Computed values

Zr6IrPd (I4/mmm), on the lattice of Ti6IrPd by r²SCAN → phonon-limited in-plane resistivity ρ_ab at room temperature 23.59 μΩ·cm, phonon-limited electrical resistivity ρ_c at room temperature 47.29 μΩ·cm, electron-phonon coupling strength λ 0.748, electron mean free path at room temperature 3.715 nm
Y3RuNi2 (P4/mmm), on the lattice of Y3RuAu2 by r²SCAN → phonon-limited in-plane resistivity ρ_ab at room temperature 21.89 μΩ·cm, phonon-limited electrical resistivity ρ_c at room temperature 10.99 μΩ·cm, electron-phonon coupling strength λ 0.242, electron mean free path at room temperature 9.527 nm
SrCu2 (I4_1/amd) by r²SCAN → phonon-limited in-plane resistivity ρ_ab at room temperature 17.48 μΩ·cm, phonon-limited electrical resistivity ρ_c at room temperature 8.674 μΩ·cm, electron-phonon coupling strength λ 0.215, electron mean free path at room temperature 14.84 nm
Cu2Sb (P4/nmm) by r²SCAN → phonon-limited in-plane resistivity ρ_ab at room temperature 8.744 μΩ·cm, phonon-limited electrical resistivity ρ_c at room temperature 11.14 μΩ·cm, electron-phonon coupling strength λ 0.316, electron mean free path at room temperature 12.81 nm